Calculated properties

We ran DFT-LDA on a neutral C interstitial in AgCu9 (space group Cmmm) (50-atom cell, Cu-rich) (remark: doubtful: it includes the strain energy of another functional's geometry) and found that its E_form is 2.22 eV. When BaAu2InSn (space group I-4m2) is calculated with GGA-PBEsol, the V/N is 25.5 Å^3/atom.